Computed values

crystal; system; functional; remark; result
methylated amorphous SiO₂ as a model for SiOCH, with 2.8 Si–CH₃ nm⁻² and 1.4 OH nm⁻²; "reaction C3H9Si* + H2O → C3H10OSi + H* at a full inhibitor layer of (dimethylamino)trimethylsilane (bound by SiMe3(NMe2) + H* → SiC3H9* + C2H7N; 0.7 per nm²), 1.45 nm² slab cell, gas phase at 10 Pa"; transition-state theory on rev-vdW-DF2//r2SCAN+rVV10; "r2SCAN+rVV10 missed its lab check on layers' densities and losses; one patch of a glass that a learned potential made; the slab may have a lower form"; "Arrhenius activation energy of the reaction from the adsorbed state (250 °C) 1.31 eV; log10 of the rate constant of the reaction from the adsorbed state in s⁻¹ (250 °C) -2.9; log10 of the reverse rate constant in s⁻¹ (250 °C) -2.7; Arrhenius activation energy of desorption of the gaseous product (250 °C) 0.77 eV; log10 of the rate constant of desorption of the gaseous product in s⁻¹ (250 °C) 10.2; log10 of the reaction probability per collision (250 °C) -15.6"
amorphous Si₃N₄, surface groups: 4.3 NH₂/nm² + 4.3 NH/nm²; "reaction Ru(dmbd)(CO)3 → RuC9H10O3(NH2)* (in which the surface's Si-N bond parts, with what it took from the surface in brackets; Ru(dmbd)(CO)3 = tricarbonyl(2,3-dimethylbutadiene)ruthenium) at a full inhibitor layer of acetic acid (bound by AcOH + NH2* → C2H3O2* + NH3; 4.3 per nm²), 1.16 nm² slab cell, gas phase at 10 Pa"; transition-state theory on rev-vdW-DF2//r2SCAN+rVV10; "not checked against measurements; its edge-sharing tetrahedra may be unusually reactive; one patch of a glass that a learned potential made; the slab has a lower form; with estimated vibrations"; "Arrhenius activation energy of the reaction from the adsorbed state (250 °C) 1.68 eV; log10 of the rate constant of the reaction from the adsorbed state in s⁻¹ (250 °C) -5.1; log10 of the reverse rate constant in s⁻¹ (250 °C) -1.3; log10 of the reaction probability per collision (250 °C) -18.8"
W (110), bare; "reaction MoOF4 → MoF4* + O* at a full inhibitor layer of bis(dimethylamino)dimethylsilane (bound by SiMe2(NMe2)2 → SiC4H12N* + C2H6N*; 1.3 per nm²), 1.48 nm² slab cell, gas phase at 10 Pa"; transition-state theory on optB88-vdW//r2SCAN+rVV10; "not checked against measurements; from a constrained structure, not a true saddle; the top may be a constrained point on the way into the layer; with estimated vibrations"; "Arrhenius activation energy of the reaction from the adsorbed state (400 °C) 0.26 eV; log10 of the rate constant of the reaction from the adsorbed state in s⁻¹ (400 °C) 11.7; log10 of the reverse rate constant in s⁻¹ (400 °C) 2.6; log10 of the reaction probability per collision (400 °C) 0.0"
amorphous HfO2 with 6.7 OH per nm²; "reaction [C4H9O3P]H* + HfI4 → [C4H9O3P]HfI3* + HI at a full inhibitor layer of butylphosphonic acid (bound by BuPO3H2 + OH* → PC4H10O3* + H2O; 3.3 per nm²), less one molecule per cell,, 1.19 nm² cell, gas at 10 Pa"; transition-state theory on optB88-vdW//r2SCAN+rVV10; "not checked against measurements; one patch of a glass that a learned potential made; with estimated vibrations"; "Arrhenius activation energy of the reaction from the adsorbed state (250 °C) 0.88 eV; log10 of the rate constant of the reaction from the adsorbed state in s⁻¹ (250 °C) 4.7; log10 of the reverse rate constant in s⁻¹ (250 °C) -0.4; Arrhenius activation energy of desorption of the gaseous product (250 °C) 0.77 eV; log10 of the rate constant of desorption of the gaseous product in s⁻¹ (250 °C) 7.3; log10 of the reaction probability per collision (250 °C) 0.0"
OH-terminated amorphous Al₂O₃ (7.2 OH nm⁻²); "reaction O-H* + MoO2Cl2 → O-MoO2Cl* + HCl at a full inhibitor layer of aniline (bound by aniline + OH* → C6H6N* + H2O; 4.5 per nm²), less one molecule per cell,, 1.11 nm² slab cell, gas phase at 10 Pa"; transition-state theory on r2SCAN+rVV10; "not checked against measurements; from a constrained structure, not a true saddle; one patch of a glass that a learned potential made; the slab has a lower form; with estimated vibrations"; "Arrhenius activation energy of the reaction from the adsorbed state (400 °C) 0.63 eV; log10 of the prefactor of the reaction from the adsorbed state in s⁻¹ (400 °C) 13.2; log10 of the rate constant of the reaction from the adsorbed state in s⁻¹ (400 °C) 8.5; log10 of the reaction probability per collision (400 °C) -5.1"
Cu2O(100) with 5.6 bridging OH per nm² (a model of copper's native oxide); "reaction O-H* + HfCl4 → O-HfCl3* + HCl at a full inhibitor layer of bis(dimethylamino)dimethylsilane (bound by SiMe2(NMe2)2 + H* → SiC4H12N* + C2H7N; 1.4 per nm²), 1.43 nm² cell, gas at 10 Pa"; transition-state theory on rev-vdW-DF2//r2SCAN+rVV10; "not checked against measurements; with estimated vibrations"; "Arrhenius activation energy of the reaction from the adsorbed state (250 °C) 1.04 eV; log10 of the rate constant of the reaction from the adsorbed state in s⁻¹ (250 °C) 3.1; log10 of the reverse rate constant in s⁻¹ (250 °C) 10.6; log10 of the reaction probability per collision (250 °C) -2.8"
Ru (0001), bare; "reaction Hf(NEtMe)4 → C12H31HfN4* + H* (by C-H scission; Hf(NEtMe)4 = tetrakis(ethylmethylamido)hafnium) at a full inhibitor layer of butanal (bound by butanal → C4H7O* + ½ H2; 3.8 per nm²), 1.57 nm² slab cell, gas phase at 10 Pa"; transition-state theory on rev-vdW-DF2//r2SCAN+rVV10; "not checked against measurements; an unconfirmed saddle; the inhibitors move aside, over an unknown barrier; with estimated vibrations"; "Arrhenius activation energy of the reaction from the adsorbed state (250 °C) 1.14 eV; log10 of the rate constant of the reaction from the adsorbed state in s⁻¹ (250 °C) -1.2; log10 of the reverse rate constant in s⁻¹ (250 °C) 9.9; log10 of the reaction probability per collision (250 °C) -16.2"
bare TiN(100); "reaction Ru(dmbd)(CO)3 → Ru(dmbd)(CO)2* + CO* (Ru(dmbd)(CO)3 = tricarbonyl(2,3-dimethylbutadiene)ruthenium) at a full inhibitor layer of butylphosphonic acid (bound by BuPO3H2 → PC4H10O3* + ½ H2; 5.6 per nm²), less one molecule per cell,, 1.78 nm² cell, gas at 10 Pa"; transition-state theory on r2SCAN+rVV10; "not checked against measurements; from a constrained structure, not a true saddle; its electronic state is in doubt; with estimated vibrations"; "Arrhenius activation energy of the reaction from the adsorbed state (250 °C) 4.45 eV; log10 of the prefactor of the reaction from the adsorbed state in s⁻¹ (250 °C) 11.8; log10 of the rate constant of the reaction from the adsorbed state in s⁻¹ (250 °C) -31.1"
Cu (111), bare; "reaction BuCHCH2 → C6H11* + H* (by C-H scission; BuCHCH2 = 1-hexene), 0.88 nm² slab cell, gas phase at 10 Pa"; transition-state theory on optB88-vdW//r2SCAN+rVV10; r2SCAN+rVV10 missed its lab check on sticking probabilities; "Arrhenius activation energy of the reaction from the adsorbed state (250 °C) 0.94 eV; log10 of the rate constant of the reaction from the adsorbed state in s⁻¹ (250 °C) 3.7; log10 of the reverse rate constant in s⁻¹ (250 °C) 7.7; log10 of the reaction probability per collision (250 °C) -7.1"
amorphous WO3 with 4.1 OH per nm² (a model of tungsten's native oxide); reaction O-H* + hexyne → O-(hexyne·H)* (hexyne = 3-hexyne), 1.46 nm² cell, gas at 10 Pa; transition-state theory on optB88-vdW//r2SCAN+rVV10; "r2SCAN+rVV10 missed its lab check on sticking probabilities; one patch of a glass that a learned potential made"; "Arrhenius activation energy of the reaction from the adsorbed state (250 °C) 0.90 eV; log10 of the rate constant of the reaction from the adsorbed state in s⁻¹ (250 °C) 3.5; log10 of the reverse rate constant in s⁻¹ (250 °C) -2.2; log10 of the forward rate per site in s⁻¹, ignoring the reverse reaction (250 °C) -0.1"
amorphous TiO₂ (4.1 OH per nm²) with Ru(tmm)(CO)₃ chemisorbed as O-Ru(CO)₃(tmm·H)* via H transfer from O-H* to the tmm ligand; reaction Ru(CO)3(tmm·H)* + H2 → RuH(CO)3(tmm·H)* + H* (with that H on an atom that held the fragment, and then RuC7H8O3 leaves to the gas), 1.46 nm² slab cell, gas phase at 10 Pa; transition-state theory on HSE06-D3(BJ)//r2SCAN+rVV10; "not checked against measurements; a lower path may exist; one patch of a glass that a learned potential made"; "Arrhenius activation energy of the reaction from the adsorbed state (250 °C) 1.18 eV; log10 of the rate constant of the reaction from the adsorbed state in s⁻¹ (250 °C) 0.7; log10 of the reverse rate constant in s⁻¹ (250 °C) -2.0; log10 of the reaction probability per collision (250 °C) -13.1"